MACE-MPA-0 (machine-learned potential) gives Ga_Ge in orthorhombic Ag2GeSiTe4 (Fmm2, No. 42) (1 out of 4) a substitution energy of -0.57 eV. r2SCAN predicts that Fe_Ru in tetragonal Ta6CrRu (I4/mmm, No. 139) (1 out of 4) has a substitution energy of 1.49 eV. r2SCAN gives Ga_Ti in orthorhombic ScAgTiS4 (Imma, No. 74) (1 out of 4) a substitution energy of 3.45 eV. HSE06 predicts that P_O (next to 2 Ti and 1 V) in orthorhombic WTi2VO8 (Cmmm, No. 65) (1 out of 16) (remark: not the ground state; doubtful: it includes the strain energy of another functional's geometry) has a substitution energy of 6.43 eV. HSE06 predicts that Sc_Ba (site 3 of 3) in trigonal Ba5Nb4O15 (P-3m1, No. 164) (1 out of 5) (remark: doubtful: it includes the strain energy of another functional's geometry) has a substitution energy of 0.39 eV. HSE06 gives F_O (2-fold site) in orthorhombic PdHgRh2O6 (Cmmm, No. 65) (1 out of 18) a substitution energy of -1.99 eV. HSE06 predicts that Ge substituting for Ga in AgGaO2 (Pna21) (1 in 8) (remark: doubtful: it includes the strain energy of another functional's geometry) has a substitution energy of 0.88 eV. r2SCAN+SOC predicts that Br_Te in tetragonal PdTeI (P42/mmc, No. 131) (1 out of 8) (remark: doubtful: it includes the strain energy of another functional's geometry) has a substitution energy of 0.10 eV. rev-vdW-DF2 predicts that Y_Zr in tetragonal Zr4PtGa (I422, No. 97) (1 out of 16) (remark: doubtful: it includes the strain energy of another functional's geometry) has a substitution energy of 0.34 eV. optPBE-vdW gives Hf substituting for Rh in Ti2Rh (I4/mmm) (1 in 9) a substitution energy of 2.89 eV. HSE06 gives As_Ge in hexagonal PdPtGe (P63mc, No. 186) (1 out of 12) (remark: doubtful: it includes the strain energy of another functional's geometry) a substitution energy of 0.46 eV. SG4 predicts that As_P in triclinic Sc6P2Te3S (P-1, No. 2) (1 out of 6) has a substitution energy of 0.41 eV. r2SCAN+rVV10 gives Co_Pt in monoclinic Nb2PtSi2 (C2/m, No. 12) (1 out of 6) (remark: doubtful: it includes the strain energy of another functional's geometry) a substitution energy of 0.52 eV. HSE06 gives In substituting for Nb in a sheet of NbTe2 (1 in 12) (remark: doubtful: it includes the strain energy of another functional's geometry) a substitution energy of 1.77 eV. r2SCAN predicts that Ge_Ir in A15 Nb3Ir (1 out of 8) has a substitution energy of 0.74 eV. MS0 predicts that Pd_Sn in tetragonal strontium orthostannate (P42/ncm, No. 138) (1 out of 4) (remark: doubtful: it includes the strain energy of another functional's geometry) has a substitution energy of 3.47 eV. HSE06 gives Lu substituting for V in Ba3V2O8 (R-3m) (1 in 4) a substitution energy of 5.32 eV. LDA predicts that Pt_Ru in cubic LaYRu4 (F-43m, No. 216) (1 out of 16) (remark: doubtful: it includes the strain energy of another functional's geometry) has a substitution energy of -1.68 eV. AM05 predicts that As_Se (site 4 of 4) in monoclinic Mg3Pb4S3Se4 (Cm, No. 8) (1 out of 12) (remark: doubtful: it includes the strain energy of another functional's geometry) has a substitution energy of 1.77 eV. HSE06 gives O_F (1-fold site) in monoclinic cesium tetrafluoroantimonate(III) (C2, No. 5) (1 out of 16) a substitution energy of 2.68 eV. HSE06 predicts that In_Zn in trigonal HfCuZn (P31m, No. 157) (1 out of 9) (remark: doubtful: it includes the strain energy of another functional's geometry) has a substitution energy of -0.08 eV. r2SCAN predicts that Sb substituting for Si (site 4 of 4) in Co5Ni3Si4 (Pm) (1 in 8) has a substitution energy of 2.31 eV. AM05 predicts that Pd substituting for Pb in rock-salt PbTe (Fm-3m) (1 in 16) has a substitution energy of 1.83 eV. MACE-MPA-0+D3(BJ) (machine-learned potential) gives Eu_Y (site 2 of 4) in rhombohedral Ba3Y4O9 (R3, No. 146) (1 out of 8) a substitution energy of 2.00 eV. r2SCAN predicts that Pd_Ni in tetragonal PtNiCu2 (I4/mmm, No. 139) (1 out of 8) has a substitution energy of -0.26 eV. HSE06 gives Mo_Sb in double perovskite Ba2YSbO6 (Fm-3m, No. 225) (1 out of 4) (remark: doubtful: it includes the strain energy of another functional's geometry) a substitution energy of -1.05 eV. LAK gives Sb_Zn in stannite-type CZGSe (1 out of 4) (remark: doubtful: it includes the strain energy of another functional's geometry) a substitution energy of 3.02 eV. vdW-DF2 gives Cd_Ga in orthorhombic Sr2Ni9Ga (Cmmm, No. 65) (1 out of 4) (remark: doubtful: it includes the strain energy of another functional's geometry) a substitution energy of 0.92 eV. MACE-MPA-0 (machine-learned potential) predicts that Au_Ni in trigonal RuNiCu8Al2 (P3m1, No. 156) (1 out of 4) has a substitution energy of 0.41 eV. HSE06 gives Zr substituting for Ca in CaNi3Al2 (P6/mmm) (1 in 6) a substitution energy of 0.12 eV. SevenNet-l3i5 (machine-learned potential) predicts that As substituting for Te (site 4 of 4) in Cd5HgS2Te4 (P3m1) (1 in 12) has a substitution energy of 0.76 eV. PBEsol predicts that Sb_P (site 1 of 2) in monoclinic Al3PAs2 (Pm, No. 6) (1 out of 8) has a substitution energy of 1.14 eV.